First-principles data

MACE-MPA-0 (machine-learned potential) predicts that Ag5Zn (Pmmm) has a cell volume per atom of 17 Å³ per atom.